First-principles data

Formula	Space group	System	Functional	Result	lab value
Hf$_{2}$CO$_{2}$	P$\bar{3}$m1	(0001) facet	r²SCAN	VBM depth below vacuum 5.23 eV	-
Si(NH2)N	Pca21	-	r2SCAN+rVV10	formation enthalpy -0.80 eV per atom	-
Li$_{3}$CuTe$_{2}$	Ibam	-	r²SCAN	formation enthalpy -0.86 eV per atom	-
MgAs2O6	P42/mnm	-	r²SCAN	calculated energy band gap 1.49 eV	-
WO2Cl2	Pmc21	-	r2SCAN+D4	formation enthalpy -1.80 eV per atom	WO2Cl2 (phase not stated): formation enthalpy = -780 kJ/mol (298 K)
CaZnSi$_{5}$As	P$\bar{3}$m1	-	r²SCAN	density 3.20 g/cc; formation energy ΔE$_{cp}$ relative to the most competing phases 78 meV atom⁻¹; atomisation energy per atom 4.01 eV per atom	-
model 241321 of the silicon (001) surface with an extra 1 As, 2 B and 1 H	-	-	r²SCAN	energy change from the start -4.78 eV	-
Li$_{2}$Zn	I4/mmm	-	PBE	density 2.74 g/cc; formation energy ΔE$_{cp}$ relative to the most competing phases 27 meV atom⁻¹; atomisation energy per atom 1.56 eV per atom; D(E$_{F}$) 0.42 per eV per atom	-
YTeI	Pmmn	-	rev-vdW-DF2	magnetic moment per atom 0.00 μB/atom	-
NiAlSi	F-43m	-	r²SCAN	volume per atom 13.7 Å3/atom	-
3R-GaSe	-	-	HSE06+D3	formation enthalpy -0.67 eV per atom	GaSe (phase not stated): formation enthalpy = -146.4 kJ/mol (298 K)
NaLiAu	Pnma	-	r²SCAN	volume per atom 20.5 Å3/atom	-